Calculated properties

r2SCAN + T-matrix and Boltzmann transport gives an aluminum atom occupying a gallium lattice site in wurtzite gallium mononitride (P6₃mc) (neutral, 1e20 defects/cm³, averaged over directions) (remark: this method missed its lab check) a lattice thermal conductivity κL at 300 K in the mass-only approximation for defect scattering of 176 W m-1 K-1 and a LTC at 300 K with the defect modelled solely by changes in interatomic force constants of 229 W m-1 K-1.
HSE06 ΔSCF on r2SCAN+rVV10 geometries predicts that a surface O atom (bonded to 2 Si, and to Al of the adsorbate; 1.5 Å below the adsorbate-free surface's top heavy atom) beside intact adsorbed AlMe2Cl on α-cristobalite-type SiO₂(101) with 4.9 CH₃/nm² attached to surface silicon atoms (coverage 0.61 per nm²) (remark: its lab check passed, but had no case like this) has an O 1s core-electron binding energy (CEBE) from the adsorbate-free substrate's vacuum level on a scale anchored to one measured line of 537.79 eV and an oxygen 1s core-electron binding energy shift (ΔCEBE) from the same level in the substrate of 1.04 eV.
detailed balance with unit sticking on optB88-vdW//rev-vdW-DF2 gives SiH2F2 adsorbed on Si-terminated NiSi2(111) (remark: the same calculation in rev-vdW-DF2 missed its lab check on binding energies) a log10(k_des/s⁻¹) at 200 °C of 12.6, a log10(k_des/s⁻¹) at 300 °C of 12.9 and a log10(k_des/s⁻¹) at 400 °C of 13.1.
GGA-PBEsol gives boron interstitial solute in the (112)[1-10] symmetric tilt grain boundary of WSi₂ with the C11b structure (one solute atom per 0.82 nm²) (remark: not checked against measurements) a most negative segregation energy from an interstitial site in bulk WSi₂ (negative if segregation is favoured) of -2.29 eV.
r²SCAN predicts that w-AlN ((0001) film at -3% biaxial strain, uniform polarization reversal through the layered hexagonal structure) has a Ps along c (ΔP/2) of 149.4 μC/cm².
dielectric-dependent range-separated hybrid r2SCAN predicts that the intralayer W interstitial in freestanding monolayer 2H-WSe₂ under 4% biaxial tensile strain has a most stable charge state for EF at midgap of 0.00 e, a most positive stable charge state of 1 e and a most negative stable charge state of -1 e.
ωB97M-V/SMD//B3LYP-D4 with no outer waters gives aqueous [AuCl3(OH)]⁻ (square planar, singlet) a gold–chlorine Wiberg bond order (WBO) of 0.45 and a gold–hydroxo Wiberg bond order (WBO) of 0.45.
transition-state theory on r2SCAN+rVV10 gives the reaction [C6H12BO2]* + MoCl5 → Cl* + [C6H12BO2]MoCl4* at a full inhibitor layer of pinacolborane (bound by HBpin → BC6H12O2* + ½ H2; 2.6 per nm²) on clean (110) surface of molybdenum (1.54 nm² cell, gas at 10 Pa) (remark: not checked against measurements; each molecule is taken to wait as the bound ion; from a constrained structure, not a true saddle; the adsorbed precursor is ionized, so this holds only at about one per cell; the final products' energy is unknown; with estimated vibrations) a log10 of net reaction events per site per second at 250 °C, disregarding competing reactions of -22.1, a log10 of net reaction events per site per second at 400 °C, disregarding competing reactions of -14.5 and a log10 of net reaction events per site per second at 550 °C, disregarding competing reactions of -10.0.
rev-vdW-DF2 predicts that AlHF₂* dissociation to AlHF* + F* on the IrAl(110) surface exposing both Al and Ir (remark: this method puts whole depositions too far uphill; a bond is so stretched that an adsorbate may be little more than its pieces) has a reaction energy at infinite separation of the adsorbed species of 1.02 eV.
rev-vdW-DF2//r2SCAN+rVV10 gives pivalic acid adsorbed on amorphous HfO₂ surface with an OH density of 6.7 nm⁻² (1.19 nm² cell) (remark: not checked against measurements; one patch of a glass that a learned potential made) a molecular ΔE_ads (negative for binding) of -1.35 eV.
rev-vdW-DF2 predicts that an atomic N adlayer on the Si-terminated ZrSi₂(021) surface (c < a < b) (0.92 nm² cell) (remark: the surface itself rearranges; lies above a mixture of thinner and denser layers in rev-vdW-DF2) has a work function at an adsorbate density of 6.6 nm⁻² of 4.35 eV, an average net Bader charge on each adsorbate at 6.6 nm^-2 of -2.08 e, a work function at an adsorbate density of 8.7 nm⁻² of 4.82 eV, an average net Bader charge on each adsorbate at 8.7 nm^-2 of -2.02 e, a work function at an adsorbate density of 10.9 nm⁻² of 4.66 eV and an average net Bader charge on each adsorbate at 10.9 nm^-2 of -2.04 e.
r²SCAN gives Co in the symmetric tilt Σ3(112)/[1-10] GB of fcc Cu (one solute atom per 0.63 nm²) (remark: only its sign was checked against measurements) a free-surface minus interface segregation energy per solute atom (Rice-Wang, negative = embrittling), with the most stable site on either fracture surface of 0.00 eV and an areal change in separation energy caused by the solute, for the most favorable site on either fracture surface of 0.00 J/m^2.